Calculated properties

an N vacancy near the interface of Si3N4 on Si(001), 2.1 Å into the amorphous Si3N4 from interface 1; TASK (remark: one site in one model; shallow levels aren't counted; a lower state of another sort isn't counted); charge state of lowest formation energy with E_F at the silicon valence band edge 1 e; stable charge state at the Si CBM 0.00 e
aqueous-phase ligand substitution step [Hf(OH)2(H2O)6]²⁺ + C2H6O2 ⇄ [Hf(C2H5O2)(OH)(H2O)6]²⁺ + H2O, ligand, in any protonation state: ethylene glycol; DLPNO-CCSD(T)/CBS//B3LYP-D4 plus ωB97M-V/SMD solvation with no outer waters (remark: not checked against measurements, and ωB97M-V/SMD's mean absolute error on binding constants is 9.3 log units); log K at 25 °C 0.4